First-principles data

We ran r2SCAN on r2SCAN+rVV10 geometries on a surface O atom (bonded to H and Si, and to Hf of the adsorbate; donating an H bond to Cl; 0.2 Å above the adsorbate-free surface's top heavy atom) beside the adsorbed product of the step Ta-O-H* + HfCl4 → Ta-O-HfCl3* + HCl (earlier: TaCl5 binds at O-H and loses Cl as HCl, then H2O replaces the grafted group's Cl with OH, releasing HCl (four times)) on silanol-terminated SiO2 (α-cristobalite, (101) face) with 4.9 single ≡Si–OH sites per nm² (adsorbate coverage of 0.61 per nm²) (remark: the product may have lower forms) and found that its atoms-in-molecules (AIM) charge on O in the ground state is -1.48 e and its final-state Bader charge of O, including the core-hole charge is -0.90 e.